Computed values

crystal & symmetry & case & functional & remark & smallest-magnitude principal value of the ²⁷Al hyperfine tensor [MHz] & intermediate-magnitude principal value of the ²⁷Al hyperfine tensor [MHz] & ²⁷Al principal hyperfine constant A_ii (largest in magnitude) [MHz] \\
\hline
alpha-Al2O3 & R-3c & Ga on Al's site next to Hf on Al's site, charge 0, spin 1/2, about C3 symmetry, nucleus: Al with 6 O at 1.80 to 2.00 Å, 3.79 Å from the atom with the most spin, mean of 3 alike & HSE06 & this charge is never the stable one; the isotropic part lacks core polarization & 10.4 & 10.9 & 13.0 \\